PBEsol+SOC gives IrPtGe (F-43m) a DOS near EF (about ±0.2 eV) of 0.346 states/eV per atom. HSE06 predicts that B19 RhMo (Pmma, #51) has a DOS near EF (about ±0.2 eV) of 0.607 states/eV per atom and an average band velocity magnitude at EF of 6.325 10⁵ m/s. PBEsol predicts that ZnCoRuY₂ (Imm2, #44) has a DOS near EF (about ±0.2 eV) of 0.785 states/eV per atom, a Hill shear modulus of 41.15 GPa, a Young's modulus (Voigt–Reuss–Hill average) of 109.5 GPa, a νH of 0.331, a speed of sound (longitudinal, polycrystalline) of 4.728 km s⁻¹ and a transverse wave speed cT in a polycrystalline solid of 2.377 km s⁻¹. LDA gives In₂Ir (Fm3̄m, #225) a DOS near EF (about ±0.2 eV) of 0.474 states/eV per atom, an average band velocity magnitude at EF of 8.523 10⁵ m/s, a Hill shear modulus of 36.15 GPa, a Young's modulus (Voigt–Reuss–Hill average) of 99.41 GPa, a C11 of 178.2 GPa and a C12 of 109.8 GPa. r²SCAN predicts that AlV₂C MAX phase (+3% uniaxial strain along [1-100]) has a DOS near EF (about ±0.2 eV) of 0.566 states/eV per atom, a strain energy of 9.994 meV atom⁻¹ and a uniaxial normal stress (compression negative) of 8.930 GPa. HSE12s gives CoRuAu2 (I-4m2) (on the lattice of RuRhAu2) a DOS near EF (about ±0.2 eV) of 0.330 states/eV per atom, a DOS spin polarization near EF of -44.79 % and a largest single-site spin moment (m_max) of 2.493 μ_B. HSE03 predicts that Pd₃IrSc₄ (P4/mmm, #123) (remark: doubtful) has a DOS near EF (about ±0.2 eV) of 0.472 states/eV per atom. HSE06 gives Sn₂AuInNi₂ (P4̄m2, #115) a DOS near EF (about ±0.2 eV) of 0.389 states/eV per atom, a Hill shear modulus of 31.29 GPa, a Young's modulus (Voigt–Reuss–Hill average) of 85.46 GPa, a C11 of 155.6 GPa, a C12 of 81.46 GPa and a C13 of 78.97 GPa. HISS predicts that AuMo₂C (P6₃/mmc, #194) has a DOS near EF (about ±0.2 eV) of 0.430 states/eV per atom. r²SCAN gives Ni2CuSn (I4/mmm) (+1% biaxial strain in the (001) plane) a DOS near EF (about ±0.2 eV) of 0.570 states/eV per atom, an average band velocity magnitude at EF of 5.271 10⁵ m/s, a strain energy of 0.715 meV atom⁻¹ and a mean in-plane normal stress in the tension-positive convention of 0.340 GPa. PBEsol predicts that NaMgN (Ama2, #40) has a DOS near EF (about ±0.2 eV) of 0.256 states/eV per atom. r2SCAN+D3(BJ) gives 2H-NbS₂ (+3% uniaxial strain along [11-20], other dimensions held) a DOS near EF (about ±0.2 eV) of 0.940 states/eV per atom, a strain energy of 9.895 meV atom⁻¹ and a uniaxial normal stress (compression negative) of 5.173 GPa. LDA predicts that ZnNb₄GeC₂ (P6̄m2, #187) has a DOS near EF (about ±0.2 eV) of 0.415 states/eV per atom. r²SCAN gives Nb₂Ta₂C₃ (R3m, #160) a DOS near EF (about ±0.2 eV) of 0.272 states/eV per atom. LDA gives InPd₇ (I4/mmm, #139) (+1% uniaxial strain along [100]) a DOS near EF (about ±0.2 eV) of 1.307 states/eV per atom. PBEsol gives MoNbVP₃ (R3, #146) (+1.6% biaxial strain in the (0001) plane, other dimensions held) a DOS near EF (about ±0.2 eV) of 0.501 states/eV per atom, a strain energy of 8.812 meV atom⁻¹ and a mean in-plane normal stress in the tension-positive convention of 6.044 GPa. r²SCAN predicts that CoTaSi (Cmcm, #63) has a DOS near EF (about ±0.2 eV) of 0.540 states/eV per atom, an unscreened plasma energy averaged over polarisation directions of 4.036 eV and a direction-averaged ρλ of 12.19 10⁻¹⁶ Ω m². HSE06 predicts that In₂Ag₃PdZr₂ (P4̄m2, #115) has a DOS near EF (about ±0.2 eV) of 0.215 states/eV per atom. optB86b-vdW predicts that Fe₂W (Fd3̄m, #227) has a DOS near EF (about ±0.2 eV) of 1.350 states/eV per atom, a DOS spin polarization near EF of 13.17 % and a largest single-site spin moment (m_max) of 1.027 μ_B. rMS-RPBEl gives Co₂Si (P6̄2m, #189) a DOS near EF (about ±0.2 eV) of 0.224 states/eV per atom, a DOS spin polarization near EF of 7.02 % and a largest single-site spin moment (m_max) of 1.311 μ_B. MGGAC gives Zr2Co2FeNi (C2/m) a DOS near EF (about ±0.2 eV) of 0.806 states/eV per atom, a DOS spin polarization near EF of -6.52 % and a largest single-site spin moment (m_max) of 2.703 μ_B. r²SCAN gives GaAl₄Pt (P4/mmm, #123) a DOS near EF (about ±0.2 eV) of 0.251 states/eV per atom, an unscreened plasma energy averaged over polarisation directions of 5.492 eV, an in-plane Drude plasma frequency of 5.684 eV, an ωp ∥ c of 5.085 eV, a direction-averaged ρλ of 15.60 10⁻¹⁶ Ω m² and a ρλ perpendicular to the c-axis of 14.42 10⁻¹⁶ Ω m². PBEsol predicts that LaRu2GeSi (I4mm) (on the lattice of LaCo2GeSi) has a DOS near EF (about ±0.2 eV) of 0.573 states/eV per atom, an unscreened plasma energy averaged over polarisation directions of 4.707 eV, an in-plane Drude plasma frequency of 4.021 eV, an ωp ∥ c of 5.842 eV, a direction-averaged ρλ of 11.83 10⁻¹⁶ Ω m² and a ρλ perpendicular to the c-axis of 14.93 10⁻¹⁶ Ω m². LDA predicts that CuSr₂O₃ (Immm, #71) (+2% biaxial strain in the (010) plane) has a DOS near EF (about ±0.2 eV) of 0.120 states/eV per atom, a strain energy of 7.673 meV atom⁻¹ and a mean in-plane normal stress in the tension-positive convention of 4.209 GPa. TPSS predicts that TiPd2 (I4/mmm) (-1% uniaxial strain along [001]) has a DOS near EF (about ±0.2 eV) of 0.696 states/eV per atom, an average band velocity magnitude at EF of 3.156 10⁵ m/s, a strain energy of 0.812 meV atom⁻¹ and a uniaxial normal stress (compression negative) of -1.556 GPa. LDA gives InRh₂Fe (Fm3̄m, #225) a DOS near EF (about ±0.2 eV) of 1.209 states/eV per atom, an average band velocity magnitude at EF of 1.727 10⁵ m/s, a DOS spin polarization near EF of -85.96 % and a largest single-site spin moment (m_max) of 3.055 μ_B. LDA predicts that WTaS₂Se₂ (P3m1, #156) (+3% biaxial strain in the (0001) plane) has a DOS near EF (about ±0.2 eV) of 0.465 states/eV per atom. TM predicts that Ba2AuCu (R3m) (+1.2% uniaxial strain along [1-100]) has a DOS near EF (about ±0.2 eV) of 0.705 states/eV per atom and an average band velocity magnitude at EF of 3.373 10⁵ m/s. PBEsol+SOC predicts that Fe7Co (R-3m) has a DOS near EF (about ±0.2 eV) of 0.800 states/eV per atom, a largest single-site spin moment (m_max) of 2.527 μ_B and a max. abs. orbital moment on a single atom of 0.078 μ_B. HISS gives Ni₄W (R3̄m, #166) (on the lattice of WPd4) a DOS near EF (about ±0.2 eV) of 0.489 states/eV per atom, a DOS spin polarization near EF of -16.25 % and a largest single-site spin moment (m_max) of 0.993 μ_B. HSE06 predicts that Al₂Co₂Ge (P3̄m1, #164) has a DOS near EF (about ±0.2 eV) of 0.431 states/eV per atom, a Hill shear modulus of 99.88 GPa, a Young's modulus (Voigt–Reuss–Hill average) of 250.7 GPa, a C11 of 303.1 GPa, a C12 of 128.8 GPa and a C13 of 89.83 GPa. WC gives Mg2Nb2Ti (I4/mmm) (on the lattice of Mg2Hf2Ti) a DOS near EF (about ±0.2 eV) of 1.404 states/eV per atom.